Simulation summary

Compound	Space group	Functional	Result
Pd2Au5In4	P2/m	r²SCAN	Im ε_inter at ħω = 3 eV 7.2; Im ε_inter at ħω = 5 eV 5.4
tetragonal CuTi2ZrN	P4/mmm, tetragonal	r²SCAN	Im ε_inter at ħω = 3 eV 12; Im ε_inter at ħω = 5 eV 8.2
BaIrZn2Sn	P4/mmm	r²SCAN	Im ε_inter at ħω = 0.5 eV 4.9; Im ε_inter at ħω = 0.75 eV 7.4; Im ε_inter at ħω = 1 eV 8.7; Im ε_inter at ħω = 1.25 eV 9.8; Im ε_inter at ħω = 1.5 eV 12; Im ε_inter at ħω = 2 eV 14
cubic ZnZr3	Pm-3n, cubic	r²SCAN	Im ε_inter at ħω = 0.5 eV 92; Im ε_inter at ħω = 0.75 eV 93; Im ε_inter at ħω = 1 eV 53; Im ε_inter at ħω = 1.25 eV 52; Im ε_inter at ħω = 1.5 eV 39; Im ε_inter at ħω = 2 eV 24
rhombohedral Rh4ZrHf2Mg	R-3m, rhombohedral	r²SCAN	Im ε_inter at ħω = 3 eV 13; Im ε_inter at ħω = 5 eV 13
orthorhombic In2AgCa	Cmcm, orthorhombic	r²SCAN	Im ε_inter at ħω = 0.5 eV 50; Im ε_inter at ħω = 0.75 eV 43; Im ε_inter at ħω = 1 eV 36; Im ε_inter at ħω = 1.25 eV 34; Im ε_inter at ħω = 1.5 eV 27; Im ε_inter at ħω = 2 eV 22
monoclinic SnPd6Ca2	C2/m, monoclinic	r²SCAN	Im ε_inter at ħω = 0.5 eV 69; Im ε_inter at ħω = 0.75 eV 63; Im ε_inter at ħω = 1 eV 43; Im ε_inter at ħω = 1.25 eV 31; Im ε_inter at ħω = 1.5 eV 23; Im ε_inter at ħω = 2 eV 16
orthorhombic Rh7Y3P2	Cmmm, orthorhombic	r²SCAN	Im ε_inter at ħω = 0.5 eV 50; Im ε_inter at ħω = 0.75 eV 43; Im ε_inter at ħω = 1 eV 37; Im ε_inter at ħω = 1.25 eV 37; Im ε_inter at ħω = 1.5 eV 30; Im ε_inter at ħω = 2 eV 26
tetragonal CuYAs2	I4/mmm, tetragonal	r²SCAN	Im ε_inter at ħω = 3 eV 13; Im ε_inter at ħω = 5 eV 8.1
tetragonal Sn4CuNi3Y2	P-4m2, tetragonal	r²SCAN	Im ε_inter at ħω = 3 eV 13; Im ε_inter at ħω = 5 eV 9.2
orthorhombic Ga2PtNi3	Cmmm, orthorhombic	r²SCAN	Im ε_inter at ħω = 3 eV 10; Im ε_inter at ħω = 5 eV 8.8
orthorhombic Ga5Ag3La2	Ibam, orthorhombic	r²SCAN	Im ε_inter at ħω = 0.5 eV 84; Im ε_inter at ħω = 0.75 eV 50; Im ε_inter at ħω = 1 eV 30; Im ε_inter at ħω = 1.25 eV 21; Im ε_inter at ħω = 1.5 eV 20; Im ε_inter at ħω = 2 eV 18
tetragonal InAg2CaS4	I-42m, tetragonal	r²SCAN	Im ε_inter at ħω = 0.5 eV 0.00; Im ε_inter at ħω = 0.75 eV 0.23; Im ε_inter at ħω = 1 eV 0.65; Im ε_inter at ħω = 1.25 eV 0.60; Im ε_inter at ħω = 1.5 eV 0.88; Im ε_inter at ħω = 2 eV 1.2
monoclinic Zn2Cu4Y3	C2/m, monoclinic	r²SCAN	Im ε_inter at ħω = 3 eV 5.8; Im ε_inter at ħω = 5 eV 5.2
tetragonal Ag2Pd9Hf	P4/mmm, tetragonal	r²SCAN	Im ε_inter at ħω = 0.5 eV 97; Im ε_inter at ħω = 0.75 eV 67; Im ε_inter at ħω = 1 eV 40; Im ε_inter at ħω = 1.25 eV 32; Im ε_inter at ħω = 1.5 eV 26; Im ε_inter at ħω = 2 eV 19
Ta2VGa2	P4/mbm	r²SCAN	Im ε_inter at ħω = 0.5 eV 50; Im ε_inter at ħω = 0.75 eV 44; Im ε_inter at ħω = 1 eV 33; Im ε_inter at ħω = 1.25 eV 27; Im ε_inter at ħω = 1.5 eV 23; Im ε_inter at ħω = 2 eV 19
BaSrCuZn	R3m	r2SCAN+rVV10	Im ε_inter at ħω = 0.5 eV 55; Im ε_inter at ħω = 0.75 eV 44; Im ε_inter at ħω = 1 eV 35; Im ε_inter at ħω = 1.25 eV 27; Im ε_inter at ħω = 1.5 eV 16; Im ε_inter at ħω = 2 eV 6.2
orthorhombic AlZr	Pbcm, orthorhombic	r²SCAN	Im ε_inter at ħω = 3 eV 13; Im ε_inter at ħω = 5 eV 9.4
monoclinic Rh7La3Sb4	C2/m, monoclinic	r²SCAN	Im ε_inter at ħω = 3 eV 12; Im ε_inter at ħω = 5 eV 8.6
Heusler InPd2Sc	Fm-3m, cubic	r²SCAN	Im ε_inter at ħω = 3 eV 9.4; Im ε_inter at ħω = 5 eV 9.5
monoclinic AgTeSe3	C2/m, monoclinic	r2SCAN+rVV10	Im ε_inter at ħω = 3 eV 11; Im ε_inter at ħω = 5 eV 5.6
Fe2CoNiN	P4/mmm	r²SCAN	Im ε_inter at ħω = 3 eV 13; Im ε_inter at ħω = 5 eV 9.1
trigonal SnRh3Mg2	P-3m1, trigonal	r²SCAN	Im ε_inter at ħω = 3 eV 9.6; Im ε_inter at ħω = 5 eV 8.4
CaCu5-type Pt5Nd	-	r²SCAN	Im ε_inter at ħω = 0.5 eV 55; Im ε_inter at ħω = 0.75 eV 41; Im ε_inter at ħω = 1 eV 54; Im ε_inter at ħω = 1.25 eV 38; Im ε_inter at ħω = 1.5 eV 30; Im ε_inter at ħω = 2 eV 24